Calculated properties

When triclinic lanthanum scandium oxide (La17Sc15O48) [No. 2] is calculated with r²SCAN, the ion-clamped dielectric constant is 4.61, the frequency of the lowest-lying optic mode at the zone centre is 48 1/cm, the top of the phonon spectrum at Γ with the LO–TO correction applied is 670 1/cm and the average frequency ω_avg of the polar lattice vibrations is 132 1/cm.
We ran PBEsol on hexagonal titanium tantalum nitride (TiTa3N4) [No. 187] and found that its ΔHf is -1.4 eV atom⁻¹.
When trigonal TiZr5Hf6Ba12O36 [No. 164] is calculated with HSE06, the calculated Eg (direct) is 4.21 eV and the calculated Eg^SOC is 4.21 eV.
When triclinic MnNiBiTlO6 [No. 2] is calculated with r2SCAN+U, the max. atomic moment is 2.73 μ_B, the spontaneous magnetization is 0.52 T and the ferromagnetic stabilization energy relative to the lowest competing magnetic order is 17 meV per magnetic atom.